Simulation summary

Crystal, Symmetry, Functional, E_f [eV per atom]
LiZr4Te8, "C2/m, no. 12", r2SCAN, -1.10